First-principles data

W2Ag (space group Fmmm) was studied in EAM (force field), where its volume equals 16.8 Å³/atom.
SrPbSn2O6 (space group I-42m) (-1.5% biaxial strain in the (100) plane) was studied in r2SCAN, where its volume equals 13.2 Å³/atom.
CsAlAsH (space group P3m1) (+2.4% biaxial strain in the (0001) plane) was studied in PBEsol, where its volume equals 24.8 Å³/atom.
Within PBEsol, MoNiCu5 (space group Cm) is found to have a volume of 11.8 Å³/atom.
Ag6SnSO8 (space group I4_1/amd) (+1% biaxial strain in the (110) plane) was studied in MACE-MPA-0 (machine-learned potential), where its volume equals 15.5 Å³/atom.
Within PET-OMat-S (machine-learned potential), Mn3Co4Ge (space group Cmcm) is found to have a volume of 11.6 Å³/atom.
Within rev-vdW-DF2, Sn2Sc2Te5 (space group P-3m1) is found to have a volume of 31.1 Å³/atom.
HfSi5N8 (space group I-4) was studied in PET-OMat-S (machine-learned potential), where its volume equals 10.7 Å³/atom.
Within PBEsol, RhAgCu5Al (space group Pmm2) is found to have a volume of 12.7 Å³/atom.
Within MACE-MPA-0 (machine-learned potential), Ag2ScInS4 (space group P2221) is found to have a volume of 25.0 Å³/atom.
ZnHgSb (space group P63mc) was studied in PBEsol, where its volume equals 23.7 Å³/atom.
Within PBEsol, VCrMnGe (space group F-43m) (-3.6% uniaxial strain along [110]) (remark: doubtful) is found to have a volume of 11.8 Å³/atom.